r2SCAN meta-GGA predicts that the (114) surface plane of Ba3Cu2O5 [Immm, No. 71] (outermost layer Cu, subsurface BaO, from the bulk band edges) has an electron affinity χ of 2.97 eV.
r2SCAN with HSE06 band edges predicts that a Se antisite on the Cd site (SeCd) in CdSe5Zn4 [R3m, No. 160] has a zero-phonon transition energy for hole capture by the q = -2 defect of 1.42 eV, a Franck–Condon relaxation energy on hole trapping by the -2 charge state of 0.40 eV, a mean phonon energy ħω for hole capture at q = -2 of 16 meV, a lower bound on the Huang–Rhys factor S for hole capture in charge state -2 of 25.9, a classical barrier for nonradiative hole capture in charge state -2 of 0.64 eV and an emission peak energy for radiative hole capture in charge state -2 of 1.02 eV.
HSE06 hybrid DFT predicts that the (100) surface plane of caesium tungstate [Pnma, No. 62] (outermost layer Cs, subsurface 3 O, W and CsO, from the bulk band edges) has an electron affinity χ of 0.82 eV.
HSE06 hybrid DFT gives P on Al's site in GaAlP2 [I-42d] a (2+/1+) CTL above the VBM of 1.21 eV, a (2+/1+) CTL below the CBM of 1.07 eV, a (1+/0) CTL above the VBM of 1.57 eV, a (1+/0) CTL below the CBM of 0.72 eV, a (0/1-) CTL above the VBM of 2.07 eV and a (0/1-) CTL below the CBM of 0.21 eV.
HSE06 hybrid DFT gives Br on Se's site in rock-salt CaSe [Fm-3m] a (1+/0) CTL above the VBM of 2.92 eV and a (1+/0) CTL below the CBM of 0.05 eV.
r2SCAN with HSE06 band edges gives a Sb antisite on the Co site (SbCo) in CoS3Sb [Pnma, No. 62] (remark: further charges may be stable) a number of unpaired spins in charge state +2 of 0.00 and a number of unpaired spins in charge state +1 of 1.
r2SCAN meta-GGA gives the (0001) surface of Na2MgSn [P63/mmc] (ending in Na over MgSn) an outward displacement of the outermost Na atoms relative to the slab centre of -0.05 Å.
HSE06 hybrid DFT predicts that interstitial H in Cu2O [Pn-3m] (remark: shallow levels aren't counted) has a highest stable charge state of 1 e.